Calculated properties

## orthorhombic MoPt2Co (Cmcm), on the lattice of MoRh2Co
DFT-PBEsol results
mean density of states in a window of roughly ±0.2 eV centred on EF: 1.004 states/eV per atom
spin polarisation in the vicinity of the Fermi level: -16.54 %
largest on-site spin moment: 0.555 Bohr magnetons

## In3O (P6322)
DFT (LDA) results
mean density of states in a window of roughly ±0.2 eV centred on EF: 0.214 states/eV per atom

## hexagonal Sc3CoPb3Ge2 (P-62m)
DFT (LDA) results
mean density of states in a window of roughly ±0.2 eV centred on EF: 0.870 states/eV per atom
largest on-site spin moment: 0.000 Bohr magnetons

## La2PtCuAl4 (Amm2)
DFT-HSE06 results
mean density of states in a window of roughly ±0.2 eV centred on EF: 0.269 states/eV per atom

## hexagonal PdSi (P6_3/mmc), at 3 GPa
DFT (LDA) results
mean density of states in a window of roughly ±0.2 eV centred on EF: 0.441 states/eV per atom
mean carrier speed at the Fermi energy: 7.343 10⁵ m/s
enthalpy relative to the Pnma phase: 173.0 meV atom⁻¹

## cubic MgPtNiIn (F-43m), at 2 GPa
WC+SOC results
mean density of states in a window of roughly ±0.2 eV centred on EF: 0.508 states/eV per atom
mean carrier speed at the Fermi energy: 6.566 10⁵ m/s

## tetragonal V3PdCu (I4mm), -1.5% biaxial strain in the (001) plane
DFT-r2SCAN results
mean density of states in a window of roughly ±0.2 eV centred on EF: 0.859 states/eV per atom
E_strain: 4.727 meV atom⁻¹
mean biaxial stress (tension positive): -3.550 GPa

## LuAu2 (P6/mmm), +3.6% uniaxial strain along [0001]
DFT-HSE06 results
mean density of states in a window of roughly ±0.2 eV centred on EF: 0.488 states/eV per atom
mean carrier speed at the Fermi energy: 7.278 10⁵ m/s

## tetragonal Co4AuSn5 (P4/mmm)
LAK results
mean density of states in a window of roughly ±0.2 eV centred on EF: 0.438 states/eV per atom
spin polarisation in the vicinity of the Fermi level: -15.09 %
largest on-site spin moment: 1.316 Bohr magnetons

## tetragonal AlCoNi2C (P4/mmm)
DFT-r2SCAN results
mean density of states in a window of roughly ±0.2 eV centred on EF: 0.421 states/eV per atom
spin polarisation in the vicinity of the Fermi level: -16.97 %
largest on-site spin moment: 1.131 Bohr magnetons

## tetragonal Rb2IrBr5 (P4/mmm)
DFT-r2SCAN results
remark: doubtful: the cells may be in different spin or electronic states, so their differences needn't come from the stated change
mean density of states in a window of roughly ±0.2 eV centred on EF: 0.669 states/eV per atom

## tetragonal Ti5WNi4 (P4/mmm)
DFT-PBEsol results
mean density of states in a window of roughly ±0.2 eV centred on EF: 1.218 states/eV per atom